PBEsol on rescaled r2SCAN geometries run on MoP (space group P6̄m2), suspended 1.91 nm diameter [21̄1̄0]-oriented nanowire, 64 atoms per unit cell, composition Mo₃₂P₃₂, T = 300 K, transport along the wire axis (remark: not checked against measurements) finished: G_ball = 15.6 G₀, conductance per unit cross-section in the ballistic limit = 0.430 ×10¹⁵ S/m², per-area ballistic conductance ratio (G/A)/(G/A)_bulk = 0.685, σ/σ_bulk (same constant τ) = 0.308, majority-spin fraction of the ballistic conductance = 50 %